Simulation summary

| Formula | Space group | Method | Mean free path of electrons at 300 K [nm] |
|---|---|---|---|
| rock-salt ScAs | Fm-3m | phonons alone in PBEsol, at 300 K | 27.5 |
| PdAg2Cd | I4/mmm, No. 139 | phonons alone in PBEsol, at 300 K | 33.4 |
| HfBH | R-3m, No. 166 | phonons alone in PBEsol, at 300 K | 34.7 |
| Lu2IrH2 | I4/mmm, No. 139 | phonons alone in PBEsol, at 300 K | 20.9 |
| ZrZnGa | P4/nmm | phonons alone in PBEsol, at 300 K | 8.9 |
| NaZnSb | P4/nmm, No. 129 | phonons alone in PBEsol, at 300 K | 4.9 |
| MgTi3N4 | R-3m | phonons alone in PBEsol, at 300 K | 3.8 |
| Ca2IrH6 | Fm-3m, No. 225 | phonons alone in PBEsol, at 300 K | 13.9 |